Simulation summary

formula; space group; case; method; result
Hg1 Mg3 Se1 Te3; P3m1; -; PBEsol; softest optical mode frequency at q = 0 (negative if unstable) 21.24 cm-1
F1 H1 O1; P212121; -; rVV10; softest optical mode frequency at q = 0 (negative if unstable) 76.77 cm-1
TiRuRhIn; F-43m; -; PET-MAD-S 1.6 (machine-learned potential); softest optical mode frequency at q = 0 (negative if unstable) 197.1 cm-1
Ca2Pt2Sn; Immm; -; PBEsol; "softest optical mode frequency at q = 0 (negative if unstable) 71.62 cm-1; EPC constant λ 0.398; mean free path of electrons at room temperature 7.615 nm"
As2 Nb3 Si1 Zr3; P-62m; -; PBEsol; softest optical mode frequency at q = 0 (negative if unstable) -59.81 cm-1
Co1 La1 Y1; Immm; +0.8% uniaxial strain along [100]; PET-OMat-S (machine-learned potential); softest optical mode frequency at q = 0 (negative if unstable) 38.41 cm-1
Ga1 In1 Na2 Se4; I-4; at 1 GPa; r2SCAN; softest optical mode frequency at q = 0 (negative if unstable) 53.76 cm-1
Cl6 In1 Li2 Na1; R3; -0.8% biaxial strain in the (10-10) plane; PET-OMat-S (machine-learned potential); softest optical mode frequency at q = 0 (negative if unstable) 77.02 cm-1